DFT results

Formula; Symmetry; Case; Functional; Result
Zn₂Cd₃STe₄; Cm; (010) in-plane biaxial strain of -3.6%, no out-of-plane cell relaxation; PET-MAD-S 1.6 (machine-learned potential); "strain energy 27.22 meV/atom; average in-plane stress (tensile positive) -4.313 GPa"
dititanium oxide; Pnnm; -; r2SCAN+SOC; volume per atom 12 Å³ per atom
Sr2Se3; I41md; -; SOGGA; lowest optical phonon frequency at Γ (imaginary shown as negative) 22.83 1/cm
ordered Ga₀.₄Al₀.₆P; I4̄m2; external pressure of 3 GPa; HISS; volume per atom 20 Å³ per atom